Simulation summary

the reaction Co(tmeda)Cl2* → Co(CH3N(CH3)CH2CHN(CH3)CH3)Cl2* + H* on Si-terminated CoSi2(111) precovered with 6.1 Co per nm², 1.49 nm² cell, tmeda: tetramethylethylenediamine by harmonic transition-state theory on r2SCAN+rVV10//rev-vdW-DF2 (remark: the same calculation in rev-vdW-DF2 missed its lab check on clean surfaces' barriers; the barrier may be too high, as the path starts above the reactants' lowest state; may be too fast, as any rise to the separated fragments isn't counted) => reactive sticking coefficient at 300 °C (log10) 0.0
hydrogen transfer to the surface (Si3H8* → SiH3SiH2SiH2* + H*) on Si-terminated C54-TiSi2(111) with an initial I adatom density of 5.9 nm⁻², surface cell area 1.36 nm² by harmonic transition-state theory on optB88-vdW//rev-vdW-DF2 (remark: the same calculation in rev-vdW-DF2 missed its lab check on clean surfaces' barriers; the layer has a lower arrangement that the search missed; the layer rearranges into a higher form than its reference, and a lower one may exist; any barrier to entering the layer is left out) => log10 of the reactive uptake coefficient at 300 °C, excluding site blocking by the layer -6.2
reaction Cu(P(CH3)3)(Cp)* → Cu(cyclo[CCHCHCHCH])(P(CH3)3)* + H* on Al-terminated θ-CuAl2(001) precovered with 3.3 (Cp) per nm², surface cell area 1.83 nm² by harmonic transition-state theory on optB88-vdW//rev-vdW-DF2 (remark: the same calculation in rev-vdW-DF2 missed its lab check on clean surfaces' barriers; the surface itself rearranges; the layer rearranges into a higher form than its reference, and a lower one may exist; the search may have missed a lower arrangement of the layer; any barrier to entering the layer is left out; may be too fast, as any rise to the separated fragments isn't counted) => log10 of the reactive uptake coefficient at 300 °C, excluding site blocking by the layer -4.8
the reaction H2O2* → OOH* + H* on Ir(111) precovered with 1.9 hfac per nm², 1.61 nm² cell, hfac: hexafluoroacetylacetonate by harmonic transition-state theory on r2SCAN+rVV10//rev-vdW-DF2 (remark: the same calculation in rev-vdW-DF2 missed its lab check on clean surfaces' barriers; the barrier may be far too high, as the path may not begin at the reactant's lowest pose; any barrier to entering the layer is left out; only an estimate, as no saddle converged; may be too fast, as any rise to the separated fragments isn't counted; a reactant or product has no intact minimum; further bonds break past the saddle) => log10 of the reactive uptake coefficient at 300 °C, excluding site blocking by the layer -0.1
WOCl4* dissociation to WCl4* + O* over O-precovered (12.1 nm⁻²), Si-terminated tetragonal WSi2(112), surface cell area 1.24 nm² by harmonic transition-state theory on RPBE//rev-vdW-DF2 (remark: the barrier may be far too high, as the path may not begin at the reactant's lowest pose; the surface itself rearranges; the layer rearranges into a higher form than its reference, and a lower one may exist; may include a further rebuilding of the surface; may be too fast, as any rise to the separated fragments isn't counted) => log10 of the reactive uptake coefficient at 300 °C, excluding site blocking by the layer -33.9
reaction Rh(Me-amd)(CO)2* → Rh(Me-amd)(CO)* + CO* on Rh(111) precovered with 5.1 C2H5 per nm², 1.57 nm² cell, Me-amd: N,N'-dimethylacetamidinate by harmonic transition-state theory on rev-vdW-DF2 (remark: this method missed its lab check on clean surfaces' barriers; any barrier to entering the layer is left out; may be too fast, as any rise to the separated fragments isn't counted) => log10 of the reactive uptake coefficient at 300 °C, excluding site blocking by the layer 0.0
reaction Rh(CH2CHCH2)(CO)2* → Rh(CH2CHCH2)(CO)* + CO* on Si-terminated MnP-type RhSi(011) (axes b < a < c) precovered with 3.8 CH2CHCH2 per nm², surface cell area 1.58 nm² by harmonic transition-state theory on RPBE//rev-vdW-DF2 (remark: the layer has a lower arrangement that the search missed; the layer rearranges into a higher form than its reference, and a lower one may exist; any barrier to entering the layer is left out; may be too fast, as any rise to the separated fragments isn't counted) => log10 of the reactive uptake coefficient at 300 °C, excluding site blocking by the layer -19.7
N2H4(ads) → NH2NH(ads) + H(ads) on Mo(321) at a N(CH3)2 precoverage of 3.6 nm⁻², surface cell area 1.11 nm² by harmonic transition-state theory on optB88-vdW//rev-vdW-DF2 (remark: the same calculation in rev-vdW-DF2 missed its lab check on clean surfaces' barriers; any barrier to entering the layer is left out) => log10 of the reactive uptake coefficient at 300 °C, excluding site blocking by the layer 0.0
Ru(CO)5(ads) → Ru(CO)4(ads) + CO(ads) on H-covered Ru(0001), initial H coverage 7.5 atoms nm⁻², surface cell area 1.59 nm² by harmonic transition-state theory on RPBE//rev-vdW-DF2 (remark: may be too fast, as any rise to the separated fragments isn't counted) => log10 of the reactive uptake coefficient at 300 °C, excluding site blocking by the layer 0.0
the reaction SiH2I2* → SiH2I* + I* on Si-terminated TaSi2(10-12) precovered with 6.5 I per nm², 1.53 nm² cell by harmonic transition-state theory on optB88-vdW//rev-vdW-DF2 (remark: the same calculation in rev-vdW-DF2 missed its lab check on clean surfaces' barriers; the barrier may be far too high, as the path may not begin at the reactant's lowest pose; the layer rearranges into a higher form than its reference, and a lower one may exist; the search may have missed a lower arrangement of the layer; any barrier to entering the layer is left out) => log10 of the reactive uptake coefficient at 300 °C, excluding site blocking by the layer -21.2
reaction Al(CH3CH(CH2)CH3)3* → Al(CH3CH(CH2)CH3)2* + CH3CH(CH2)CH3* on Al/Ni-terminated NiAl(110) precovered with 1.2 iPr-dad per nm², 1.64 nm² cell, iPr-dad: 1,4-diisopropyl-1,4-diazabutadiene by harmonic transition-state theory on r2SCAN+rVV10//rev-vdW-DF2 (remark: the same calculation in rev-vdW-DF2 missed its lab check on clean surfaces' barriers; any barrier to entering the layer is left out; may be too fast, as any rise to the separated fragments isn't counted) => log10 of the reactive uptake coefficient at 300 °C, excluding site blocking by the layer -1.0
reaction MoH2Cp2* → MoH2(cyclo[CCHCHCHCH])(Cp)* + H* on Si-terminated tetragonal MoSi2(112) precovered with 4.8 I per nm², surface cell area 1.65 nm² by harmonic transition-state theory on RPBE//rev-vdW-DF2 (remark: the surface itself rearranges; the layer rearranges into a higher form than its reference, and a lower one may exist; any barrier to entering the layer is left out; may be too fast, as any rise to the separated fragments isn't counted) => log10 of the reactive uptake coefficient at 300 °C, excluding site blocking by the layer -32.0
splitting of surface-bound SiH3N(CH3)2 into adsorbed SiH2N(CH3)2 and one hydrogen adatom on the silicon-terminated (10-12) face of NbSi2 precovered with 16.3 fluorine atoms per square nanometer, surface cell area 1.53 nm² by harmonic transition-state theory on optB88-vdW//rev-vdW-DF2 (remark: the same calculation in rev-vdW-DF2 missed its lab check on clean surfaces' barriers; the layer has a lower arrangement that the search missed; the surface itself rearranges; the layer rearranges into a higher form than its reference, and a lower one may exist; may include a further rebuilding of the surface; may be too fast, as any rise to the separated fragments isn't counted) => log10 of the reactive uptake coefficient at 300 °C, excluding site blocking by the layer -8.1
reaction TiI4* → TiI3* + I* on Al-terminated γ-TiAl(110) precovered with 8.8 CH3 per nm², surface cell area 1.37 nm² by harmonic transition-state theory on RPBE//rev-vdW-DF2 (remark: the layer has a lower arrangement that the search missed; the surface itself rearranges; may include the slab's own magnetism; counts from the reactant's rearranged layer; the search may have missed a lower arrangement of the layer; may include a further rebuilding of the surface; the layer is metastable; any barrier to entering the layer is left out; may be too fast, as any rise to the separated fragments isn't counted; DFT didn't follow the whole path) => log10 of the reactive uptake coefficient at 300 °C, excluding site blocking by the layer -14.5
reaction SiH3N(CH3)2* → N(CH3)2* + SiH3* on Ni-terminated δ-Ni2Si(100) (axes b < a < c) precovered with 2.9 CH2CHCH2 per nm², surface cell area 1.05 nm² by harmonic transition-state theory on RPBE//rev-vdW-DF2 (remark: the barrier may be too high, as the path starts above the reactants' lowest state; the layer rearranges into a higher form than its reference, and a lower one may exist; may be too fast, as any rise to the separated fragments isn't counted) => log10 of the reactive uptake coefficient at 300 °C, excluding site blocking by the layer -21.4
reaction Ni(CH2CHCH2)(Cp)* → Ni(cyclo[CCHCHCHCH])(CH2CHCH2)* + H* on Si-terminated NiSi2(111) precovered with 5.2 CH2CHCH2 per nm², surface cell area 1.15 nm² by harmonic transition-state theory on r2SCAN+rVV10//rev-vdW-DF2 (remark: the same calculation in rev-vdW-DF2 missed its lab check on clean surfaces' barriers; the layer has a lower arrangement that the search missed; the saddle has no imaginary mode on a rigid slab; the surface itself rearranges; counts from the reactant's rearranged layer; the search may have missed a lower arrangement of the layer; a lower path may have been missed; may be too fast, as any rise to the separated fragments isn't counted) => log10 of the reactive uptake coefficient at 300 °C, excluding site blocking by the layer -21.8
the reaction SiH3N(CH3)2* → N(CH3)2* + SiH3* on Ni/Si-terminated NiSi(111) precovered with 0.6 iPr-dad per nm², 1.54 nm² cell, iPr-dad: 1,4-diisopropyl-1,4-diazabutadiene by harmonic transition-state theory on optB88-vdW//rev-vdW-DF2 (remark: the same calculation in rev-vdW-DF2 missed its lab check on clean surfaces' barriers; may be too fast, as any rise to the separated fragments isn't counted) => log10 of the reactive uptake coefficient at 300 °C, excluding site blocking by the layer 0.0
reaction Ru(acac)2(CO)2* → Ru(acac)(CO)2* + acac* on Al-terminated RuAl(100) precovered with 1.9 acac per nm², 1.61 nm² cell, acac: acetylacetonate by harmonic transition-state theory on RPBE//rev-vdW-DF2 (remark: the barrier may be far too high, as the path may not begin at the reactant's lowest pose; any barrier to entering the layer is left out; may be too fast, as any rise to the separated fragments isn't counted) => log10 of the reactive uptake coefficient at 300 °C, excluding site blocking by the layer -15.2